DFT results

C$_{8}$H$_{4}$N$_{2}$ (P2$_{1}$/c, No. 14), at a pressure of 1.5 GPa by r2SCAN meta-GGA -> calculated band gap 3.34 eV
FeRh$_{2}$Al$_{4}$ (I4/mmm, No. 139) by r2SCAN-L -> energy of formation -0.68 eV/atom
weberite Na$_{2}$NiCrF$_{7}$ by r2SCAN meta-GGA -> mean electron mass 2.45 m_e
C$_{14}$H$_{20}$MnN$_{2}$S$_{10}$ (P$\bar{1}$, No. 2) by PBEsol+SOC (remark: doubtful) -> mean electron mass 3.47 m_e